First-principles data

At the r2SCAN level, orthorhombic TiGeO₄ (No. 30) shows a self-trapped hole (STH) binding energy of 0.45 eV and a self-trapped hole (STH) level above E_v of 1.46 eV. According to r2SCAN+rVV10, inverse perovskite lithium barium fluoride has a self-trapped hole (STH) binding energy of 1.43 eV, a self-trapped hole (STH) level above E_v of 4.05 eV and an activation energy for hole hopping of 0.21 eV. According to r2SCAN+rVV10, tetragonal ordered Cs₀.₅Li₀.₅Cl (No. 129) has a self-trapped hole (STH) binding energy of 1.20 eV and a self-trapped hole (STH) level above E_v of 3.24 eV. According to r2SCAN, monoclinic lithium hafnate (No. 12) has a self-trapped hole (STH) binding energy of 0.75 eV and a self-trapped hole (STH) level above E_v of 2.31 eV. At the r2SCAN level, trigonal rubidium aluminum molybdate (No. 164) shows a self-trapped hole (STH) binding energy of 0.37 eV and a self-trapped hole (STH) level above E_v of 1.22 eV. According to r2SCAN+rVV10, cubic Sr₂TiSiO₆ (No. 225) has a self-trapped hole (STH) binding energy of 0.18 eV and a self-trapped hole (STH) level above E_v of 0.90 eV. According to r2SCAN, trigonal ordered K₀.₅Na₀.₅BaVO₄ (No. 164) has a self-trapped hole (STH) binding energy of 0.91 eV and a self-trapped hole (STH) level above E_v of 2.43 eV. According to r2SCAN, orthorhombic strontium metaborate (No. 60) has a self-trapped hole (STH) binding energy of 1.01 eV and a self-trapped hole (STH) level above E_v of 2.43 eV. According to r2SCAN, double perovskite Ca₂AlTaO₆ has a self-trapped hole (STH) binding energy of 0.60 eV and a self-trapped hole (STH) level above E_v of 1.72 eV. At the r2SCAN level, BaGeCl4 (C2/c) shows a self-trapped hole (STH) binding energy of 0.86 eV and a self-trapped hole (STH) level above E_v of 2.28 eV. At the r2SCAN+rVV10 level, tetragonal Cs₃BrCl₂ (No. 123) shows a self-trapped hole (STH) binding energy of 0.84 eV and a self-trapped hole (STH) level above E_v of 2.37 eV. According to r2SCAN+rVV10, monoclinic KSc₂F₇ (No. 12) has a self-trapped hole (STH) binding energy of 1.98 eV and a self-trapped hole (STH) level above E_v of 4.58 eV.